When Ba2GaTe4 in P2_1/m is calculated with OFR2 (remark: doubtful: the k-mesh, or the interpolation on it, may be too coarse), the density of states within about 0.4 eV of the Fermi level is 0.046 states/eV per atom. When a neutral missing Ni atom (site 3 of 3) in Ni7Sn in P-6m2 (cell size N_atoms = 24) is calculated with PBEsol+DMFT, the largest lasting moment of a d shell in the paramagnet is 0.392 μB and the largest instantaneous moment of a d shell is 1.050 μB. When Mo on the vanadium site in Nb6VAl in Pm-3 (substituted fraction x = 1/4) is calculated with rVV10, the density of states within about 0.4 eV of the Fermi level is 1.009 states/eV per atom. We ran MGGAC on a neutral N interstitial in ordered Hg0.5Zn0.5C2N2Se2 in P1 (cell size N_atoms = 28) and found that its net spin moment of the cell is 1 μB and its largest spin moment on one atom is 0.400 μB. We ran DFT-HSE06 on the (11-20) FrLuS2 surface in R-3m (4.0 Å thick) and found that its surface energy is 0.3 J/m². We ran PET-OMat-S (machine-learned potential) on MnFe2Ni4Ga in Amm2 and found that its volume is 11 Å³ per atom. When Au on the Pt site in LaIr3Pt2 in P6/mmm (substituted fraction x = 1/12) is calculated with r2SCAN+rVV10, the substitution energy is 0.6 eV. We ran r2SCAN+D4 on a neutral Na interstitial in CsNaTlBi in R3m (32-atom cell) and found that its theoretical widest gap near the Fermi level is 0.677 eV and its theoretical gap between filled and empty levels is 0.000 eV. When the (10-10) Sr2CaAg3 surface in P-3m1 (13.9 Å thick) is calculated with DFT-HSE06, the work function is 2.7 eV. When Al on the Sn site in LaPtSn in P31m (substituted fraction x = 1/9) is calculated with optB88-vdW, the density of states within about 0.4 eV of the Fermi level is 0.362 states/eV per atom. When ordered Mg0.4Zn0.6S0.4Te0.6 in R3m is calculated with DFT (LDA), the theoretical smallest direct gap is 0.672 eV. When CoNiGe2 in Pmn2_1 is calculated with AM05, the density of states within about 0.2 eV of the Fermi level is 0.378 states/eV per atom. We ran DFT-r2SCAN on the (10-10) NaLuO2 surface in R-3m (9.5 Å thick) and found that its surface energy is 1.9 J/m². We ran PET-OMat-S (machine-learned potential) on SrCaMg5Ag in Pm and found that its bulk modulus is 27 GPa. We ran SOGGA11 on Ca on the Sr site (3-fold site) in Sr5Pt2Sn in I4/mcm (10% Ca-doped) and found that its density of states within about 0.4 eV of the Fermi level is 0.553 states/eV per atom. When the (11-20) surface of Ti2FeCoSb2 in R3m (8.2 Å film) is calculated with DFT-PBEsol (remark: doubtful: the smearing may have much effect on the result), the net moment is 0.2 μB per atom.